r²SCAN run on low-density amorphous InGaZnO₄ (5.53 g/cm³), O atom (bonded to 2 In and 1 Zn; 2.79 Å from the defect) at interstitial H (charge -1; as H on metal; nearest metals Zn at 1.6 Å, Zn at 1.7 Å, Zn at 2.9 Å, Zn at 3.1 Å and In at 3.3 Å) (remark: such values missed their lab check; a learned potential made the glass; usually not the lowest form at this charge) finished: ¹⁷O quadrupole coupling C_Q (eQV_zz/h) = 5.24 MHz, EFG tensor asymmetry = 0.28